compound  space group  system  method  remark  substitution energy [eV]
HfCuAl5  P4/mmm  point defect Mn_Cu, 1 in 4  SevenNet-0 (machine-learned potential)  -  -0.7
MgCd5S6  P3m1  As substituting for S (site 2 of 6), 1 in 18  LDA  doubtful: it includes the strain energy of another functional's geometry  2.4
Li2CuAs  P-3m1  point defect Na_Li, 1 in 36  GGA-PBEsol  -  0.8
MnCo2Sn  Fm-3m  point defect Ta_Sn, 1 in 8  SOGGA  doubtful: it includes the strain energy of another functional's geometry  -0.1